{"compound": "Al3Ir2La", "space_group": "Cmcm", "method": "r2SCAN", "field gradient Vzz (Ir) [×10²¹ V/m²]": -26.5, "field gradient's asymmetry (Ir)": 0.18}
{"compound": "Hg2O4N", "space_group": "P21/c", "method": "r²SCAN+rVV10", "field gradient Vzz (N) [×10²¹ V/m²]": 0.39, "field gradient's asymmetry (N)": 0.95, "quadrupole coupling size (N) [MHz]": 0.194, "highest NQR line (N) [MHz]": 0.191}